Computed values

Al1 Cs1 S2 (Ama2) was studied in EV93, where its calculated E$_g$ (direct) equals 3.784 eV.
Al4 N3 P1 (P3m1) (at 3 GPa) was studied in r²SCAN, where its calculated E$_{gap}$ equals 0.00 eV.
AgPt2Ga (I4/mmm) was studied in HISS, where its calculated E$_{gap}$ equals 0.00 eV.
B1 C1 K1 (P6$_3$/mmc) was studied in DFT-LDA (remark: doubtful: it includes the strain energy of another functional's geometry), where its E$_{form}$ equals 0.10 eV/atom.
Within vdW-DF3-opt1, Se3 Sn1 (P4/mmm) is found to have a volume per atom of 24.3 Å³/atom.
Within GGA-PBEsol, In4Al2NP5 (Pm) is found to have a VRH shear modulus G of 36.67 GPa, an E$_{Hill}$ of 95.32 GPa, a Hill-averaged Poisson ratio of 0.300, a Vickers hardness predicted by an empirical model of 5.537 GPa, a longitudinal wave speed c$_L$ in a polycrystal of 5.446 km s⁻¹ and a polycrystalline shear wave velocity of 2.912 km s⁻¹.
InAlS2 (C2/m) was studied in r²SCAN, where its a-axis lattice constant equals 10.61 Å, its b lattice parameter equals 5.791 Å, its cell length c equals 6.658 Å, its ρ equals 3.347 g cm⁻³, its mean nearest-neighbour distance equals 2.362 Å and its β (conventional cell) equals 93.09 °.
K1 Na2 Sc3 Se6 (Cm) was studied in r²SCAN, where its static dielectric constant κ equals 15.5.